| crystal | method | remark | thermochemical threshold E_th(0 K) [eV] |
|---|---|---|---|
| dissociative electron ionisation of isolated Al(PH₃) (products: Al, PH₃⁺, 2 e⁻) | PBE0-D3(BJ)//ωB97X-D3(BJ) | not checked against measurements | 10.17 |
| gas-phase dissociative electron attachment e⁻ + SiH3(OiPr) → SiH3⁻ + OiPr | ωB97M-V//ωB97X-D3(BJ) | not checked against measurements | 3.31 |
| the gas-phase dissociative electron attachment e⁻ + Si(NH2)(NMe2) → Si(NMe2) + NH2⁻ | PBE0-D3(BJ)//ωB97X-D3(BJ) | not checked against measurements | 3.52 |
| gas-phase EI fragmentation pathway TeHBr + e⁻ → TeBr + H⁺ + 2e⁻ | CCSD(T)//ωB97X-D3(BJ) | not checked against measurements | 16.15 |